Calculations on LuHO (lutetium oxyhydride) in F4̄3m, cubic (temperature: 300) with HSE06 yield a lattice thermal conductivity along c at 300 K by the Boltzmann equation in HSE06 of 31.35 W/(m K).

With HSE06, we obtain for Ta₂AgLi₅Te₈ in I4̄m2, tetragonal (temperature: 300) a lattice thermal conductivity along c at 300 K by the Boltzmann equation in HSE06 of 1.17 W/(m K).